First-principles data

[r2SCAN ΔSCF on r2SCAN+rVV10 geometries] amorphous Al2O3 with 7.2 OH per nm², O atom (in C2F3O2; bonded to C; accepting 2 H bonds from O) of reacted CF3COOH (split into C2F3O2 (on Al) and H (on O)), coverage 0.90 per nm² (remark: its lab check passed, but had no case like this; one small patch, and a learned potential made the glass; the surface is metastable, as it has a lower form; other products may be lower): O 1s BE (vs. E_vac of the adsorbate-free surface, one-point calibration to experiment) = 537.79 eV, ΔE_B(O 1s) relative to the substrate line = 1.76 eV, initial-state contribution to the substrate-referenced oxygen 1s binding-energy shift = 1.22 eV, relaxation contribution to the O 1s chemical shift with respect to the substrate peak = 0.54 eV
[RPBE ΔSCF on r2SCAN+rVV10 geometries] adsorbate-free Rh (111) facet, O atom (in C2CoNO3; bonded to N) of reacted Co(CO)3(NO) (split into C2CoNO3 (on Rh) and CO (on Rh)), surface concentration Γ = 1.01 nm⁻² (remark: its lab check passed, but had no case like this; other products may be lower; a charge-transfer final state, so the main line may lie higher): BE(O 1s) relative to the Fermi edge with single-line experimental calibration = 532.30 eV
[HSE06 ΔSCF on r2SCAN+rVV10 geometries] clean monoclinic ZrO2(-111) slab, surface O atom (bonded to 2 Zr, and to Hf of the adsorbate; 0.1 Å above the adsorbate-free surface's top heavy atom) beside the adsorbed product of the step HfCl4 → HfCl3* + Cl*, surface concentration Γ = 0.75 nm⁻² (remark: its lab check passed, but had no case like this; the product may have lower forms): O 1s BE (vs. E_vac of the adsorbate-free surface, one-point calibration to experiment) = 535.43 eV, ΔE_B(O 1s) relative to the substrate line = 0.25 eV
[r2SCAN ΔSCF on r2SCAN+rVV10 geometries] surface-hydroxylated m-HfO2(-111) (2.3 OH_t and 2.3 OH_br per nm²), surface O atom (bonded to 3 Hf, and to Hf of the adsorbate; 1.2 Å below the adsorbate-free surface's top heavy atom) beside the adsorbed product of the step O-Hf(C5H5)(NMe2)2* + H2O → O-Hf(C5H5)(NMe2)(OH)* + HNMe2 (earlier: HfCp(NMe2)3 binds at O-H and loses NMe2 as HNMe2), surface concentration Γ = 0.76 nm⁻² (remark: its lab check passed, but had no case like this; the product may have lower forms): O 1s BE (vs. E_vac of the adsorbate-free surface, one-point calibration to experiment) = 535.17 eV, ΔE_B(O 1s) relative to the substrate line = -0.04 eV, initial-state contribution to the substrate-referenced oxygen 1s binding-energy shift = -0.09 eV, relaxation contribution to the O 1s chemical shift with respect to the substrate peak = 0.05 eV